Simulation summary

Formula  Space group  Case  Functional  Remark  Result
LuScSi2Se7  C2  P = 8 GPa  TPSS  -  volume 23 Å³/atom
CuAsF4  Cmmm  P = 8 GPa  optB88-vdW  doubtful  density of states within about 0.2 eV of the Fermi energy 0.499 states/eV per atom; spin polarization P close to the Fermi level -60.45 %
Sr2HfZrO6  Pmna  -  MACE-MPA-0 (machine-learned potential)  -  max. Γ phonon freq. (computed cell) 763.2 cm^-1; energy per atom referenced to the C2/m atomic arrangement 0.763 meV atom⁻¹
kyanite (Al2SiO5)  -  -1.5% axial strain in the [001] direction  rigid-ion Morse (force field)  -  E_strained − E_unstrained 1.613 meV atom⁻¹; σ (uniaxial, tension positive) -3.834 GPa
TiIn  P-6m2  -  PBE  -  magnetic moment 0.3 μB per atom
monoclinic Na2CO3  -  (010)-plane biaxial strain: +2%, cell clamped out of plane  PBEsol  doubtful  direction-averaged hole mass mh (harmonic mean) 2.976 m₀
Cd6S3SeTe2  P3m1  biaxial ε∥ = +1%, (11-20) plane  Stillinger-Weber (force field)  -  volume 28 Å³/atom
HFeSe2  P-1  -  r2SCAN  -  density of states within about 0.4 eV of the Fermi energy 0.397 states/eV per atom; maximum atom-resolved spin moment 1.495 μ_B